First-principles data

Task: estimate the r²SCAN+rVV10 result for In:Hf0.5Zr0.5O2 in the antipolar Pbca phase, 12.5 cation% In, with compensating V_O on 3.12% of O sites (0 GPa, Hf14Zr14In4O62 quasirandom supercell, single configuration).
Answer: effective coordination number of In 6.0, mean bond length of In 2.175 Å, effective coordination number of Hf 6.6, mean bond length of Hf 2.122 Å, effective coordination number of Zr 6.7 and mean bond length of Zr 2.146 Å

Q: What does RPBE//rev-vdW-DF2 give for the reaction Al(CH3)3* → Al(CH3)2* + CH3* on Al-terminated θ-CuAl2(001) precovered with 2.2 dmap per nm² (1.83 nm² cell, dmap: 1-dimethylamino-2-propoxide) (remark: the surface itself rearranges; the layer rearranges into a higher form than its reference, and a lower one may exist; getting through the layer probably has a higher barrier)?
A: The activation barrier from the adsorbed reactant is 1.26 eV and the energy of the transition state relative to the gas-phase reactant is 1.05 eV.

Q: What does rev-vdW-DF2//r²SCAN+rVV10 give for the reaction O-H* + HfCp(NMe2)3 → O-Hf(C5H5)(NMe2)2* + HNMe2 (HfCp(NMe2)3 = (cyclopentadienyl)tris(dimethylamido)hafnium) at a full inhibitor layer of aniline (bound by aniline + OH* → C6H6N* + H2O; 4.2 per nm²) on a-HfO2 slab with 6.7 surface OH per nm² (1.19 nm² supercell) (remark: not checked against measurements; a spectator ligand has slipped on or left its metal; a surface atom is drawn up, over an unknown barrier; one patch of a glass that a learned potential made)?
A: The reaction energy (from the separated reactants to the adsorbed products) is 1.01 eV.

Q: What does rev-vdW-DF2//r²SCAN+rVV10 give for the etch step (*Ge)2(*GeBr)GeBr → the surface without it + GeBr2(g) (GeBr2 leaving, with its neighbour's Br; once the site has reacted with 1 Br2) on adsorbate-free Ge(100)-p(2×2), buckled dimers (1.28 nm² surface cell) (remark: r2SCAN+rVV10 missed its lab check on barriers; a lower path may exist; for the first to leave a perfect terrace; the products lie above the transition state; the saddle covers only part of the step)?
A: The activation barrier is 1.30 eV and the overall barrier (largest rise from any state to a later one, desorption included) is 3.08 eV.

Task: estimate the r2SCAN meta-GGA result for interfacial W at coincident Mo(110)/w-AlN(000-1) (N-terminated) (area per solute 0.84 nm², supercell with 6:5 surface cells, rotation angle 19.5°, in-plane strains in AlN of 1.4% and -0.6%) (remark: this method missed its lab check; an idealized interface, with no sites tried inside the AlN; includes a transfer of charge that parted faces wouldn't have).
Answer: Rice-Wang change in the work of separation per solute atom (negative if embrittling) (solute on the AlN fracture surface) -1.77 eV and change in the work of separation per area (solute on the AlN fracture surface) -0.34 J/m²

Task: estimate the optB88-vdW//r²SCAN+rVV10 result for the reaction O-H* + HfCl4 → O-HfCl3* + HCl at a full inhibitor layer of tris(dimethylamino)(methyl)silane (bound by SiMe(NMe2)3 + H* → SiC5H15N2* + C2H7N; 1.4 per nm²), less one molecule per cell, on a-SiO2 slab with 4.1 surface OH per nm² (1.45 nm² supercell) (remark: not checked against measurements; one patch of a glass that a learned potential made; the slab has a lower form).
Answer: transition-state energy (relative to the separated reactants) -0.86 eV, activation barrier (from the adsorbed state) 0.60 eV, shift of the transition-state energy by the inhibitor (inhibited less uninhibited surface, each at its best site) -0.17 eV, reaction energy (from the separated reactants to the adsorbed products) -1.24 eV and reaction energy (from the separated reactants to the separated products) -0.72 eV

Q: What does r2SCAN meta-GGA give for a symmetric Σ5 [001] tilt grain boundary on the (310) plane of CsCl-type NiAl containing W in place of Al (boundary loaded with 3.86 solute atoms per nm²) (remark: the solute changed the boundary's structure)?
A: The shortest W-Ni distance is 2.51 Å, the shortest W-Al distance is 2.80 Å, the shortest W-W distance is 2.86 Å and the expansion normal to the boundary, relative to the clean one is 0.02 Å.

Task: estimate the scalar-relativistic MP2 result for the Sc–Ir pair (neutral atoms, isolated) (lowest-energy electronic solution found, classical scattering integral over the repulsive part of the pair potential, energy as E_CM) (remark: not checked against measurements; far from CCSD(T), as second order isn't enough).
Answer: momentum-transfer cross section (at 100 eV) 3.99 Å² and momentum-transfer cross section (at 300 eV) 2.64 Å²

Q: What does ωB97M-V//ωB97X-D3(BJ) give for the gas-phase dissociation TiCl2(OH)2⁻ → TiCl(OH)2 + Cl⁻ (remark: not checked against measurements)?
A: The dissociation energy at 0 K is 2.30 eV.

Q: What does HSE06+rVV10 on r²SCAN+rVV10 geometries give for a single Pb adatom on free-standing monolayer h-BN with an H-terminated six-atom ring vacancy (6 rim atoms, one H each) (remark: the same calculation in r2SCAN+rVV10 missed its lab check)?
A: The binding energy (at its deepest site, against the free atom, positive if bound) is 0.60 eV, the energy relative to the free atom (at the transition state for passing through) is 0.74 eV, the energy relative to an adatom on the pristine sheet (at its deepest site) is -0.09 eV and the energy relative to an adatom on the pristine sheet (at the transition state for passing through) is 1.25 eV.

Task: estimate the ωB97M-V/SMD//B3LYP-D4 result for the aqueous cleavage of the Ge-H bond of GeH3-H by OH⁻ (3 further explicit waters, etchant at 1 mol/L, associative path) (remark: this method missed its lab check; rough, as its top isn't a saddle; ωB97M-V's barriers for Ge and SiGe are far above those from measured etch rates).
Answer: gas-phase electronic part of the Gibbs energy barrier at 25 °C 66.0 kJ/mol, continuum solvation part of the Gibbs energy barrier at 25 °C 8.2 kJ/mol, zero-point part of the Gibbs energy barrier at 25 °C 1.4 kJ/mol, thermal enthalpy part of the Gibbs energy barrier at 25 °C -0.9 kJ/mol and entropic (-TΔS) part of the Gibbs energy barrier at 25 °C 42.7 kJ/mol

Task: estimate the r2SCAN meta-GGA result for an O atom (bonded to 2 In and 2 Zn at 1.98 to 2.19 Å) in amorphous InGaZnO4 of low density (5.24 g/cm³) (defect-free, quenched sample 2) (remark: such values missed their lab check; a learned potential made the glass).
Answer: quadrupole coupling C_Q of ¹⁷O -2.09 MHz and field-gradient asymmetry η 0.50

Task: estimate the HSE06 hybrid DFT result for a Re atom occupying a Sn lattice site in α-SnO (space group P4/nmm, No. 129).
Answer: distance from the Re atom to its nearest neighbour, O (charge +1) 1.99 Å, displacement of the Re atom from the lattice site (charge +1) 0.60 Å, distance from the Re atom to its nearest neighbour, O (charge 0) 2.00 Å and displacement of the Re atom from the lattice site (charge 0) 0.65 Å

Q: What does binary-encounter-Bethe (BEB) theory on Hartree-Fock orbitals with an ωB97M-V threshold give for gaseous SiH(OH) (name: hydrido(hydroxo)silicon) (remark: not checked against measurements)?
A: The peak total electron-impact ionization cross section is 5.57 Å² and the electron energy at the peak of the ionization cross section is 67 eV.

Q: What does r2SCAN meta-GGA give for wurtzite Al0.67Sc0.33N containing 16.7 at.% indium relative to total cations (zero pressure, single Al24Sc16In8N48 SQS realization, lowest switching path found with all atoms free to move independently, 48 f.u.) (remark: not checked against measurements)?
A: The switching barrier is 73.3 meV per formula unit.

Q: What does r²SCAN+rVV10 give for one Re atom on defect-free freestanding single-layer 1H-MoSe2 (at the relaxed adatom position)?
A: The Bader charge of Re is 0.43 e, the Hirshfeld moment of Re is 1.97 μB, the net spin moment is 3 μB, the shortest Re-Se distance is 2.34 Å and the shortest Re-Mo distance is 2.67 Å.

Task: estimate the BEEF-vdW on rescaled rev-vdW-DF2 geometries result for Cl_Si in TaSi2(10-12) (Si termination, depth 0.4 Å) (Cl moves off-site on relaxation) (remark: the same calculation in rev-vdW-DF2 missed its lab check on pure metals).
Answer: substitution energy (Cl taken from gaseous HCl minus ½ H2, Si returned to solid Si) -0.92 eV and segregation energy (from the like site 4.2 Å deep, negative if this site is favored) -4.56 eV

Q: What does PBE0-D3(BJ)//ωB97X-D3(BJ) give for an intermediate local minimum on the gas-phase silylation path from Pt(CH2CHCH2)2 + Si2H6 to Pt(CH2CHCH2)(SiH3) + SiH3CH2CHCH2 (multiplicity 1, with Pt–C (breaking) and Pt–Si (forming) as its only reacting bonds) (remark: not checked against measurements)?
A: The enthalpy at 298 K relative to the separated reactants is -72.5 kJ/mol.

Q: What does HSE06 hybrid DFT give for substitutional Cl at the O site in a-InGaZnO with In:Ga:Zn = 4:2:3 (at an O site with original In–O bond lengths of 2.07, 2.10 and 2.17 Å, E_F at the CBM, referenced to ½Cl2 and ½O2) (remark: a learned potential made the glass; not checked against measurements; one site in one model; the ion has left its site, so it's more like an interstitial near a neutral vacancy)?
A: The formation energy (charge -1) is 2.59 eV.

Task: estimate the rev-vdW-DF2 on r²SCAN+rVV10 geometries result for one Ne atom in low-k organosilicate glass (SiCOH) with a 1:1 CH3:Si ratio (Si22C22O33H66 supercell) (remark: not checked against measurements; the glass is a bond-switching model).
Answer: solution energy at the lowest site (from the free gas, negative if bound, median over 5 cells) -0.09 eV

Task: estimate the PBE0-D3(BJ)//ωB97X-D3(BJ) result for the gas-phase dissociative ionization e⁻ + AsH2(OtBu) → AsH2 + OtBu⁺ (rearranged) + 2 e⁻ (remark: not checked against measurements).
Answer: thermochemical threshold energy at 0 K 8.57 eV

Q: What does r2SCAN meta-GGA give for a Ga atom (neighbours O at 1.93, 1.97, 1.98, 2.02 and 2.34 Å; H at 1.62 Å; nearest metal Ga at 2.83 Å; 1.62 Å from the defect) at interstitial H (charge -1; as H on metal; nearest metals Ga at 1.6 Å, Ga at 2.2 Å, Ga at 3.2 Å, Ga at 3.3 Å and In at 3.4 Å) in amorphous indium gallium zinc oxide with an atomic ratio of In:Ga:Zn = 1:4:1 (remark: not checked against measurements; a learned potential made the glass; usually not the lowest form at this charge; includes a lasting rearrangement of the glass; without the cell's charged background, about 0.2 eV higher per unit of positive charge; with the core hole its sign may differ)?
A: The initial-state Ga 1s binding-energy shift (relative to its element's mean in the defect-free film) is -0.50 eV and the initial-state Ga 1s binding-energy shift (relative to the same atom without the defect) is -0.27 eV.

Task: estimate the TASK on r²SCAN geometries result for 3C-SiC (F-43m) with Bi on 1.56% of the C sites (7.6×10²⁰ cm⁻³) (periodic array of neutral dopants, at the undoped r2SCAN lattice, no spin-orbit coupling) (remark: not checked against measurements; the valence band edge is ill-defined).
Answer: shift on doping of the lowest level into which the valence band edge splits -0.165 eV, spectral weight of the lowest level into which the valence band edge splits 71 %, shift on doping of the second-lowest level into which the valence band edge splits 0.592 eV and spectral weight of the second-lowest level into which the valence band edge splits 25 %

Q: What does r²SCAN molecular dynamics give for one impact of a neutral 8 eV He atom on bare W(100) (incident along the normal, on a line that passes 1.86 Å from W at the top and 1.91 Å from W at the top, slab at 0 K, depths below the host's highest atom, negative above it) (remark: one trajectory, not a mean)?
A: The kinetic energy of the slab (at 103.2 fs) is 0.36 eV.